Calculated properties

With GGA-PBEsol, we obtain for Cs2S3 in Cmc21 a first-shell S bond distance (max.) of 2.090 Å.
With GGA-PBEsol, we obtain for Sn4S5Se3 in Cm (-1.5% biaxial strain in the (100) plane) a first-shell S bond distance (max.) of 2.599 Å and a strain along the (100) plane normal of 1.290 %.